We ran transition-state theory on rev-vdW-DF2//r2SCAN+rVV10 on the reaction O-H* + Ru(acac)3 → O-Ru(acac)2* + Hacac (Ru(acac)3 = tris(acetylacetonato)ruthenium) at a full inhibitor layer of acetic acid (bound by AcOH + OH* → C2H3O2* + H2O; 3.4 per nm²), less one molecule per cell, on amorphous SiO2 with 4.1 OH per nm² (1.45 nm² cell, gas at 10 Pa) (remark: not checked against measurements; from a constrained structure, not a true saddle; one patch of a glass that a learned potential made; the slab has a lower form; the top may be a constrained point on the way into the layer; with estimated vibrations) and found that its lg(k_rev/s⁻¹), T = 250 °C is 4.3 and its log10 of the reactive sticking coefficient at 250 °C is -17.5.
When a Ga atom (bonded to 4 O; 3.33 Å from the defect) at an O vacancy (charge 0; the missing O was bonded to 1 In, 1 Ga and 1 Zn; nearest metals Ga at 1.5 Å, In at 1.9 Å, Zn at 2.2 Å, Ga at 3.3 Å and Ga at 3.4 Å) in a-InGaZnO4 (low density, 4.75 g/cc) is calculated with r2SCAN (remark: not checked against measurements; a learned potential made the glass; with the core hole its sign may differ), the initial-state contribution to the Ga 1s binding energy shift from the average over Ga atoms in the defect-free film is -0.22 eV and the Ga 1s binding energy shift in the initial-state approximation, relative to the same atom without the defect is 0.10 eV.